TlNO2 in P3121 by HSE06 (remark: doubtful) -> orientationally averaged effective hole mass (harmonic average) 1.726 m_e
tetragonal Mg<sub>4</sub>SSe<sub>2</sub>Te in I-42m by r²SCAN -> orientationally averaged effective hole mass (harmonic average) 0.772 m_e
monoclinic Y<sub>2</sub>ZnSnO<sub>6</sub> in C2/m, keeping the Y<sub>2</sub>ZnPtO<sub>6</sub> lattice by PBEsol (remark: doubtful) -> orientationally averaged effective hole mass (harmonic average) 0.935 m_e
monoclinic C<sub>18</sub>H<sub>10</sub>Cl<sub>2</sub>As<sub>2</sub> in P2<sub>1</sub>/c by HSE06+D3 (remark: doubtful) -> orientationally averaged effective hole mass (harmonic average) 8.122 m_e